DFT results

PBE0-D3(BJ)/SMD//B3LYP-D4 gives aqueous Si-N bond scission in SiF₃-NHSiH₃ (a cluster representing silicon nitride) by H₃PO₄ in the presence of H₃O⁺ (3 more waters included explicitly, 1 mol dm⁻³ etchant with its components already associated, proceeds associatively) (remark: this method missed its lab check; the change with temperature is unreliable; ωB97M-V's Si-N barriers are far below those from measured etch rates) a base-10 logarithm of the per-bond Eyring rate in s⁻¹ at 160 °C and a pre-associated etchant concentration of 1 mol L⁻¹ of 5.0.